compound & system & theory & remark & ⁷¹Ga C_Q [MHz] \\
\hline
InGaZnO$_{4}$ (amorphous, low density, 5.24 g/cm³) & Ga atom (bonded to 4 O; 3.77 Å from the defect) at an O vacancy (charge 0; the missing O was bonded to 2 In, 1 Ga and 1 Zn; nearest metals Ga at 1.6 Å, Zn at 1.7 Å, In at 2.5 Å, In at 3.2 Å and Ga at 3.8 Å) & HSE06 on r²SCAN geometries & such values missed their lab check; a learned potential made the glass & -5.9 \\